DFT results

When a system of two uncharged O atoms in free space (lowest electronic state found, relative to the separate atoms) is calculated with scalar-relativistic PBE0 (remark: not checked against measurements), the interaction energy (0.3 Å apart) is 686.3 eV, the interaction energy (0.35 Å apart) is 479.1 eV, the interaction energy (0.4 Å apart) is 334.5 eV, the interaction energy (0.45 Å apart) is 233.4 eV, the interaction energy (0.5 Å apart) is 163.2 eV and the interaction energy (0.6 Å apart) is 79.17 eV. We ran harmonic transition-state theory on RPBE//rev-vdW-DF2 on CCHCHCO* dissociation into CHCHC* and CO* on Rh(211) and found that its log10 of the forward rate constant in s⁻¹ (200 °C) is 13.0, its log10 of the forward rate constant in s⁻¹ (300 °C) is 13.1, its log10 of the forward rate constant in s⁻¹ (400 °C) is 13.1 and its log10 of the backward rate constant in s⁻¹ (300 °C, per site at unit coverages) is -0.3. When an In atom (bonded to 5 O; 3.47 Å from the defect) (the lower in coupling of 2 such) at interstitial H (charge -1; as a hydroxyl; nearest metals Zn at 2.5 Å, In at 2.6 Å, In at 2.6 Å, In at 3.0 Å and In at 3.3 Å) in amorphous In-Ga-Zn oxide (In:Ga:Zn = 10:1:1) is calculated with LAK on r2SCAN geometries (remark: such values missed their lab check, which had only other elements; a learned potential made the glass; it may ionize in a larger cell; metals trap two of the electrons, and in HSE06 such forms are almost never as stable as charge +1; the sign means little, as η is near 1), the quadrupole coupling C_Q of ¹¹⁵In is -239 MHz. We ran rev-vdW-DF2//r2SCAN+rVV10 on the removal of one surface atom as YCl3(g) on bixbyite Y2O3(111) with 3.1 bridging OH nm⁻², after Cl substitution of 3.1 OH nm⁻² (1.94 nm² cell) (remark: not checked against measurements; an upper bound) and found that its removal energy (at the easiest site found, with any ligands taken from the surface) is 8.08 eV. We ran DD-RSH-CAM on In-site Sr in zincblende AsIn (F-43m, no. 216) (remark: this method missed its lab check on levels) and found that its zero phonon line (hole capture at charge -1) is 0.29 eV. We ran r2SCAN+rVV10 on the band of the bend of OH bonded to two Al (the lower in wavenumber of 2 such; one mode per cell) at the reacting site before the step O-H* + SiH3(NSi2H6) → O-SiH3* + disilazane on hydroxylated α-Al2O3(0001) (15.3 bridging OH/nm²) (1.4 nm² cell) (remark: such values missed their lab check in r2SCAN+rVV10; less sure, as it couples to atoms that were held) and found that its harmonic wavenumber is 778 cm-1 and its harmonic wavenumber with D in place of H is 618 cm-1. We ran B2GP-PLYP-D3(BJ)//ωB97X-D3(BJ) on the gas-phase ion-pair dissociation e⁻ + SnOBr2 → SnOBr⁺ (rearranged) + Br⁻ + e⁻ (remark: not checked against measurements) and found that its thermochemical threshold energy at 0 K is 7.44 eV. We ran harmonic transition-state theory on optB88-vdW//rev-vdW-DF2 on the step from cyclo[C(O)CHCHCHCHCHCHCH]* and O* (initial state) to cyclo[C(O)CCHCHCHCHCHCH]* and OH* (final state) on the Cu(111) facet (remark: the same calculation in rev-vdW-DF2 missed its lab check on barriers) and found that its log10 of the forward rate constant in s⁻¹ (200 °C, per site at unit coverages) is 2.8, its log10 of the forward rate constant in s⁻¹ (300 °C, per site at unit coverages) is 4.7, its log10 of the forward rate constant in s⁻¹ (400 °C, per site at unit coverages) is 6.0 and its log10 of the backward rate constant in s⁻¹ (300 °C, per site at unit coverages) is 5.8. When fluorinated bixbyite In2O3(111) (3.4 bridging F/nm²) after adsorption of 3.4 HF/nm² (1.78 nm² cell) is calculated with r2SCAN+rVV10 (remark: a rebuilt layer, which a real surface needn't reach), the shift of the vacuum level from the unmodified surface (against the potential deep in the slab) is 0.18 eV. We ran r2SCAN with HSE06 band edges on Ga-site Ir in rhombohedral zinc indium gallium oxide (ZnInGaO4) (R3m, no. 160) (remark: a charge may not be stable; the carriers may be the host's own) and found that its highest stable charge is 3 e. We ran rev-vdW-DF2 on an ordered monolayer of the alkene C14H12 (Si-H* + R-CH=CH2 → Si-CH2CH2R*, R = biphenyl-4-yl) on hydrogen-terminated silicon (111) surface with a single hydrogen atom on every outermost silicon atom (3.91 molecules per nm², 2 per cell) (remark: not checked against measurements) and found that its reaction energy per molecule (from the uncoated surface and the gas, negative if favourable) is -2.04 eV and its reaction energy per area (from the uncoated surface and the gas, negative if favourable) is -8.0 eV/nm². We ran scalar-relativistic Hartree-Fock on an isolated system of one neutral boron atom and one neutral arsenic atom (lowest electronic state found, head-on collision, by centre-of-mass energy) (remark: not checked against measurements) and found that its distance of closest approach (at 1 eV) is 1.510 Å, its distance of closest approach (at 3 eV) is 1.425 Å, its distance of closest approach (at 10 eV) is 1.246 Å, its distance of closest approach (at 30 eV) is 1.018 Å, its distance of closest approach (at 100 eV) is 0.742 Å and its distance of closest approach (at 300 eV) is 0.533 Å. When monoclinic (P21/c) ZrO2 with Si on 6.25% of the cation sites (clamped to the polar phase's (001) plane at +2% biaxial strain, in its own lowest orientation, one quasi-random Zr30Si2O64 cell) is calculated with r2SCAN+rVV10 (remark: not checked against measurements), the shortest edge of the pseudocubic cell is 5.124 Å, the middle edge of the pseudocubic cell is 5.150 Å and the longest edge of the pseudocubic cell is 5.412 Å. We ran PBEsol + transition-state theory with r2SCAN vibrations on tetragonal Ru-Al compound Ru2Al3 (I4/mmm, no. 139) (stoichiometric crystal) (remark: the same calculation in r2SCAN missed its lab check on diffusion in compounds; uses lower magnetic states in which it wasn't relaxed; a lower path may exist) and found that its Arrhenius activation energy at 300 °C of the net-transport (not tracer) diffusivity of Ru (in the basal plane) is 4.50 eV, its log10 of the net-transport (not tracer) diffusivity of Ru in cm²/s at 100 °C (in the basal plane) is -61.5, its log10 of the net-transport (not tracer) diffusivity of Ru in cm²/s at 300 °C (in the basal plane) is -40.3 and its log10 of the net-transport (not tracer) diffusivity of Ru in cm²/s at 400 °C (in the basal plane) is -34.5. We ran r2SCAN+rVV10 on the reaction Si-N + NH3 → Si-NH2 + H-N of one molecule with one Si-N bond in amorphous SiBCN network in which 8% of the atoms are hydrogen (simulation cell Si28B24N54C8H10) (at one 1.84 Å bond picked for a low transition state and for a low product, with the attacked Si bonded to 4 N, and the leaving N to 3 Si at angles of 108° and 129° to the bond, in the product) (remark: the glass is a bond-switching model) and found that its Bader charge of the attacked Si is 3.10 e, its Bader charge of the leaving N is -2.03 e, its Bader charge of the molecule's N is -1.64 e and its Bader charge of the transferred H is 0.47 e. We ran r2SCAN on a Zn atom (bonded to 3 O; 3.88 Å from the defect) at an O vacancy holding two H (charge 0; as two H on metals; the missing O was bonded to 1 In and 3 Zn; nearest metals Zn at 1.9 Å, Zn at 2.1 Å, Zn at 2.3 Å, In at 2.6 Å and Zn at 3.1 Å) in amorphous In-Ga-Zn oxide (In:Ga:Zn = 1:1:4) (remark: such values missed their lab check; a learned potential made the glass) and found that its quadrupole coupling C_Q of ⁶⁷Zn is 44.3 MHz and its field-gradient asymmetry η is 0.86. When gaseous [In(OtBu)]2 is calculated with PBE0-D3(BJ), the dipole moment is 0.00 D, the HOMO energy is -5.52 eV, the computed HOMO-LUMO gap is 4.58 eV, the zero-point energy is 657.0 kJ/mol, the standard entropy at 298 K is 559 J/(mol K) and the harmonic wavenumber of the strongest infrared band is 1218 cm-1. When polar Pca2₁ ZrO2 containing Mg on 6.25% of cation sites together with compensating O-site vacancies on 3.12% of O sites ((111) film at 0% biaxial strain, one quasi-random Zr30Mg2O62 cell) is calculated with PBEsol (remark: not checked against measurements), the computed band gap (counting any defect levels) is 3.69 eV. When As on N's site in wurtzite AlN (P63mc) (in its lowest form at each charge) is calculated with HSE06 (remark: the spin is unsure; not checked against measurements), the transition level above valence band (+2/+1) is 0.59 eV, the pressure coefficient of the transition level's height above the valence band (+2/+1) is 3 meV/GPa and the pressure coefficient of the transition level's depth below the conduction band (+2/+1) is 41 meV/GPa. We ran scalar-relativistic r2SCAN on an isolated pair of neutral N and Mo atoms (lowest electronic state found, classical scattering by the repulsive part of the potential, N striking Mo at rest, by laboratory energy) (remark: not checked against measurements) and found that its nuclear stopping cross section (at 115 eV) is 62.1 eV Å², its nuclear stopping cross section (at 344 eV) is 116 eV Å², its nuclear stopping cross section (at 1146 eV) is 189 eV Å² and its nuclear stopping cross section (at 3438 eV) is 251 eV Å². We ran r2SCAN-D4//ωB97X-D3(BJ) on H⁻ production by DEA to gas-phase ZrH2Cl2 with ZrHCl2 as the neutral fragment (remark: not checked against measurements) and found that its thermochemical threshold energy at 0 K is 2.25 eV. We ran transition-state theory on rev-vdW-DF2//r2SCAN+rVV10 on the reaction Ru(tmm)(CO)3 → C7H5O3Ru* + H* (by C-H scission; Ru(tmm)(CO)3 = tricarbonyl(trimethylenemethane)ruthenium) at a full inhibitor layer of ethanol (bound by EtOH → C2H5O* + ½ H2; 5.7 per nm²) on clean (0001) surface of ruthenium (1.57 nm² cell, gas at 10 Pa) (remark: not checked against measurements; an unconfirmed saddle; the inhibitors move aside, over an unknown barrier; with estimated vibrations) and found that its Arrhenius activation energy of the reaction from the adsorbed state (250 °C) is 1.18 eV, its log10 of the rate constant of the reaction from the adsorbed state in s⁻¹ (250 °C) is 1.0, its log10 of the reverse rate constant in s⁻¹ (250 °C) is 7.8 and its log10 of the reaction probability per collision (250 °C) is -14.1. When the reaction TiF4(g) + 4 SiH3N(CH3)2(g) → TiSi2(s) + 4 CH3NCH2(g) + 2 SiF2(g) + 8 H2(g) is calculated with CCSD(T) with measured sublimation enthalpies and rev-vdW-DF2's formation energy of the solid, the reaction enthalpy at 298 K is 6.10 eV. When the TED in hexagonal zinc oxide (ZnO) (P6_3mc, no. 186) (Burgers vector 1/3⟨11-20⟩, line along [0001], glide plane (1-100), core structure: 8 ring, dipole array with cores 18 Å apart) is calculated with HSE06 on r2SCAN geometries (remark: this method missed its lab check), the highest filled level above the bulk valence band (with a bulk gap of 2.54 eV) is 0.21 eV and the lowest empty level above the bulk valence band (with a bulk gap of 2.54 eV) is 2.44 eV.